Computed values

[r2SCAN+rVV10] Mg₃V₂O₈ [Cmce, #64], Sn_{V}, 1 in 4 (remark: doubtful: the k-points may have missed a band edge, or a crossing of bands): computed gap between the highest occupied and lowest unoccupied levels = 0.034 eV
[PET-OMAD-S (machine-learned potential)] In₃GaAl₂As₂P₄ [Cm, #8]: average volume per atom = 23.6 A^3/atom
[PET-OMat-S (machine-learned potential)] Mg₂PbCu₂In₂ [C2/m, #12]: ΔE_f = -0.01 eV per atom
[HSE] Sr2Si3 [Cmcm]: density of electronic states g(E) within roughly 0.4 eV on either side of the Fermi level = 0.373 states/eV per atom